First-principles data

[r²SCAN+rVV10] CrAgP2S6 [P2/c] (remark: not the ground state): max. atomic spin moment ms = 2.885 μB
[HSE06] AlGa5In2P8 [P3m1], Vac_P^0 defect (site 6 of 8), cell size N_atoms = 48: calculated gap between the highest occupied and lowest unoccupied levels = 0.000 eV, max. atomic spin moment ms = 0.116 μB
[MS-PBEl] Zr8CO3 [C2/m], neutral Zr vacancy (site 3 of 3), 36-atom cell, from the pure elements (remark: doubtful: it includes the strain energy of another functional's geometry): formation energy = 3.57 eV
[r²SCAN+rVV10] (10-10)-oriented Al3ZnMg3Ge2 surface [P-62m], 17.5 Å slab: density of states N(E) averaged over approximately EF ± 0.2 eV = 0.274 states/eV per atom
[PBEsol] Ag8Pt [I4/mmm], Pd_Ag defect (next to 10 Ag and 2 Pt), substituted fraction x = 1/24: density of states N(E) averaged over approximately EF ± 0.4 eV = 0.290 states/eV per atom
[MVS] (110)-oriented Pd4Cr surface [I4/m], 8.6 Å slab (remark: not the ground state): density of states N(E) averaged over approximately EF ± 0.2 eV = 1.278 states/eV per atom, spin polarization near EF = 76.36 %, max. atomic spin moment ms = 3.606 μB
[LDA] Mo5Ta4 [Fmmm]: density of states N(E) averaged over approximately EF ± 0.4 eV = 0.616 states/eV per atom
[HSE03] (100)-oriented NiYGe2 surface [Cmcm], 4.0 Å slab: calculated energy gap = 0.00 eV
[r2SCAN] IrInO4 [I41md], neutral In vacancy, 24-atom cell: density of states N(E) averaged over approximately EF ± 0.4 eV = 0.595 states/eV per atom
[PBEsol] Al2Cs2P2S [C2/m], Vac_S^0 defect, cell size N_atoms = 35: calculated largest energy gap near the Fermi level = 1.042 eV, calculated gap between the highest occupied and lowest unoccupied levels = 1.042 eV
[r2SCAN] Pb3O4 [Pbam], P_Pb defect (site 1 of 2), substituted fraction x = 1/12 (remark: doubtful): M_tot per cell = 0.333 μB, max. atomic spin moment ms = 0.062 μB
[r²SCAN+D3(BJ)] Hf3S4SeTe [Cm], Sb_Se defect, substituted fraction x = 1/4: unit cell dimension a = 19.25 Å, unit cell dimension b = 3.680 Å, c-axis length = 6.283 Å, average bond length at the dopant site (3 nearest neighbors) = 2.894 Å, volumetric strain based on volume per atom = 0.451 %